Computed values

r2SCAN+rVV10 run on InSb3O6 (Ia-3), (201) surface plane (remark: perhaps lowered by a distortion) finished: surface energy = 0.14 J m⁻²
r2SCAN meta-GGA run on Rb3Sc(PO4)2 (P-3m1) finished: mass density = 3.83 g cm⁻³, decomposition energy ΔE_d (compound minus competing phases) = -49 meV per atom, crystal binding energy relative to isolated atoms = 5.31 eV per atom
r2SCAN meta-GGA run on Cu6MnTaS8 (P-4m2) finished: average volume per atom = 20.2 A^3/atom
r2SCAN meta-GGA run on Y2InBi3 (P-3m1), (01-12) surface plane finished: surface energy = 0.37 J m⁻²